First-principles data

crystal; symmetry; case; theory; energy of substitution [eV]
monoclinic BaIrCu; C2/m; Ca-on-Ba substitution (Ca_Ba), 1 out of 12; r2SCAN; -0.1